Simulation summary

formula; space group; system; theory; remark; result; experiment
VNi5; -; (110) thin film, ~9 Å thick ({311} of the parent cubic lattice), outermost Ni replaced by Co; PBEsol; doubtful; magnetic moment per atom 0.31 Bohr magnetons per atom; -
Ga5P4Sb; Cm; -; HSE06; -; "theoretical maximum gap around the Fermi energy 0.629 eV; theoretical E_LUMO − E_HOMO 0.629 eV"; -
Sr2Te3Se3; Cm, monoclinic; -; r2SCAN+rVV10; -; cell volume per atom 28.8 Å3/atom; -
CdSnPAs; I212121; -; r2SCAN; -; "harmonic average of the effective mass of holes over crystal directions 0.080 m0; Voigt–Reuss–Hill shear modulus 28.49 GPa; Hill Young's modulus EH 73.77 GPa; Voigt-Reuss-Hill Poisson ratio ν_VRH 0.294; polycrystalline longitudinal sound velocity 4.335 km/s; transverse elastic wave velocity in the polycrystal 2.340 km/s"; -
In2Sb2Se3Te3; P1, triclinic; two-dimensional structure, 2-layer; PBEsol+D3(BJ); doubtful; work function φ 5.30 eV; -
Hg3Zn5S3Se5; P3m1; Ag substituting for Hg (next to 4 S), 1 in 9; LDA; -; "theoretical maximum gap around the Fermi energy 0.254 eV; theoretical E_LUMO − E_HOMO 0.000 eV"; -
LaRhSi2; P21/m; -; HSEsol+SOC; -; theoretical band gap Eg 0.00 eV; LaRhSi2 (oC16 (CeNiSi2 type), Cmcm): band gap 0 eV (a metal, no gap)
Ta2MoN3; P-6m2; -; r2SCAN+rVV10; -; DOS within ~0.2 eV of EF 0.383 states/eV per atom; -
Cs2OsCl6 (caesium hexachloroosmate); Fm-3m, cubic; (111) slab, 11.7-Å-thick slab; AM05; -; "DOS within ~0.2 eV of EF 0.781 states/eV per atom; spin polarisation in the vicinity of the Fermi level -99.98 %; maximum local spin moment 1.379 Bohr magnetons"; -
Ge5S2SeTe2; Cm; (010) surface, 7.9 Å film; HISS; -; electron affinity (EA) 4.27 eV; -
tetragonal strontium hafnate; -; point defect Ta(Sr), 1 of 8 replaced; vdW-DF-C09; -; "total spin moment ms of the cell 3 Bohr magnetons; maximum local spin moment 2.071 Bohr magnetons"; -
Cu2Ga4P2SeS3; C2; -; r2SCAN; -; cell volume per atom 19.7 Å3/atom; -
CuCo2As2O8; P-1, triclinic; (001) slab, 18.7-Å-thick slab; r2SCAN+rVV10; -; magnetic moment per atom 0.54 Bohr magnetons per atom; -
Sr2NiZn2P3; P63/mmc, hexagonal; point defect Ba(Sr), 1 of 12 replaced; r2SCAN; doubtful; "spin polarisation in the vicinity of the Fermi level -22.77 %; total spin moment ms of the cell 1.812 Bohr magnetons"; -
CsCuF3; I4/mcm, tetragonal; -; r2SCAN+SOC; doubtful: it includes the strain energy of another functional's geometry; enthalpy of formation -2.29 eV atom⁻¹; -
Pt5Cu4; P1; Zn substituting for Cu (site 1 of 4), 1 in 16; r2SCAN; -; "unit-cell parameter a 4.675 Å; cell parameter along the b axis 4.675 Å; c 6.003 Å; ⟨d⟩ from the doped site to its 12 NNs 2.686 Å; change in average atomic volume 0.339 %"; -